{"compound": "Zr2N", "space_group": "No. 166", "method": "HISS", "computed band gap [eV]": 0.00}